Calculated properties

## reaction Hf(MeCp)2(NH2)* → Hf(MeCp)2(NH)* + H* on Hf/N-terminated HfN(100)
r2SCAN+rVV10//rev-vdW-DF2 results
remark: the same calculation in rev-vdW-DF2 missed its lab check
transition-state energy relative to the adsorbed reactant: 1.36 eV

## reaction Mo(PhEt)2* → Mo(PhEt)* + PhEt* on Mo(110) precovered with 9.1 NH per nm², 1.75 nm² cell, PhEt: ethylbenzene
RPBE//rev-vdW-DF2 results
remark: the program warned about an electronic state; the layer has a lower arrangement that the search missed; the path may rise further; only an estimate, as no saddle converged; the reactant is unbound in this method, so this means little
transition-state energy relative to the adsorbed reactant: 3.09 eV

## reaction Rh(C2H4)2(acac)* → Rh(CH3C(O)CHC(CH2)O)(C2H4)2* + H* on Rh(111) precovered with 5.7 NH per nm², 1.57 nm² cell, acac: acetylacetonate
rev-vdW-DF2 results
remark: this method missed its lab check on clean surfaces' barriers; the barrier may be far too high, as the path may not begin at the reactant's lowest pose
transition-state energy relative to the adsorbed reactant: 1.17 eV

## dissociation of adsorbed CH2CC(O)O into adsorbed CHCC(O)O and H on Ir(100)
optB88-vdW//rev-vdW-DF2 results
remark: the same calculation in rev-vdW-DF2 missed its lab check
transition-state energy relative to the adsorbed reactant: 0.55 eV

## cleavage of WO2Cl2* into WO2Cl* + Cl* on a tetragonal WSi2(112) slab terminated by Si and pre-covered by 4.0 N(CH3)2 per nm², slab cell with a surface area of 1.24 nm²
RPBE//rev-vdW-DF2 results
remark: the surface itself rearranges; the layer rearranges into a higher form than its reference, and a lower one may exist; the saddle has no imaginary mode on a rigid slab; the reactant is unbound in this method, so this means little
transition-state energy relative to the adsorbed reactant: 0.62 eV

## reaction Co(tmeda)(C2H4)* → Co(C2H4)* + tmeda* on Co(0001), tmeda: tetramethylethylenediamine
r2SCAN+rVV10//rev-vdW-DF2 results
remark: the same calculation in rev-vdW-DF2 missed its lab check; its magnetic state may differ from rev-vdW-DF2's; the barrier may be too low, as DFT didn't follow the whole path
transition-state energy relative to the adsorbed reactant: 1.20 eV

## reaction dmap* → CH3N(CH3)CH2C(CH3)O* + H* on Ni/Si-terminated NiSi(111) precovered with 10.4 O per nm², 1.16 nm² cell, dmap: 1-dimethylamino-2-propoxide
r2SCAN+rVV10//rev-vdW-DF2 results
remark: the same calculation in rev-vdW-DF2 missed its lab check on clean surfaces' barriers; the surface itself rearranges; the layer rearranges into a lower form than its reference; the layer has a lower arrangement that the search missed; counts from the reactant's rearranged layer; the search may have missed a lower arrangement of the layer; may include a further rebuilding of the surface
transition-state energy relative to the adsorbed reactant: 1.89 eV

## reaction Ru(Me-amd)2(CO)2* → Ru(Me-amd)2(CO)* + CO* on Ru(0001) precovered with 10.1 H per nm², 1.59 nm² cell, Me-amd: N,N'-dimethylacetamidinate
rev-vdW-DF2 results
remark: this method missed its lab check on clean surfaces' barriers; the search may have missed a lower arrangement of the layer
transition-state energy relative to the adsorbed reactant: 0.41 eV
apparent activation barrier, referenced to the gas-phase reactant: -3.23 eV

## reaction AlH3(N(CH3)3)* → AlH3* + N(CH3)3* on Al/Ni-terminated NiAl(110) precovered with 2.1 PF3 per nm², slab cell with a surface area of 0.94 nm²
RPBE//rev-vdW-DF2 results
remark: only an estimate, as no saddle converged
transition-state energy relative to the adsorbed reactant: 0.64 eV
apparent activation barrier, referenced to the gas-phase reactant: -0.32 eV

## the reaction CHNH2* → CHNH* + H* on Al/Cu-terminated η2-CuAl(001) (axes b < c < a)
rev-vdW-DF2 results
remark: this method missed its lab check
transition-state energy relative to the adsorbed reactant: 0.98 eV

## reaction SiOCH3* → CH3O* + Si* on Si-terminated ZrSi2(021) (axes c < a < b)
r2SCAN+rVV10//rev-vdW-DF2 results
remark: the same calculation in rev-vdW-DF2 missed its lab check
transition-state energy relative to the adsorbed reactant: 1.28 eV

## H loss from adsorbed SiH4 to give SiH3* and H* on the Co/Si termination of CoSi(100) in the presence of preadsorbed Si (13.7 atoms nm⁻²), slab cell with a surface area of 1.17 nm²
RPBE//rev-vdW-DF2 results
remark: the reactant is unbound in this method, so this means little
transition-state energy relative to the adsorbed reactant: 0.89 eV

## reaction HF* → F* + H* on Al/Cu-terminated θ-CuAl2(101)
optB88-vdW//rev-vdW-DF2 results
remark: the same calculation in rev-vdW-DF2 missed its lab check
transition-state energy relative to the adsorbed reactant: 0.04 eV
apparent activation barrier, referenced to the gas-phase reactant: -0.23 eV

## the reaction AlCpCl* → AlCl* + (Cp)* on Al-terminated Ni2Al3(10-11)
r2SCAN+rVV10//rev-vdW-DF2 results
remark: the same calculation in rev-vdW-DF2 missed its lab check; the saddle has no imaginary mode on a rigid slab
transition-state energy relative to the adsorbed reactant: 0.53 eV

## SiBrCl3* → SiBrCl2* + Cl* on Si-terminated HfSi(210) (b < c < a)
r2SCAN+rVV10//rev-vdW-DF2 results
remark: the same calculation in rev-vdW-DF2 missed its lab check
transition-state energy relative to the adsorbed reactant: 0.44 eV
apparent activation barrier, referenced to the gas-phase reactant: -0.34 eV

## reaction Ni(tmeda)(C2H4)Cl* → Ni(tmeda)Cl* + C2H4* on Ni(111), tmeda: tetramethylethylenediamine
RPBE//rev-vdW-DF2 results
remark: the path may rise further; only an estimate, as no saddle converged; further bonds break past the saddle; the top lies below the separated reactants or products
transition-state energy relative to the adsorbed reactant: -0.21 eV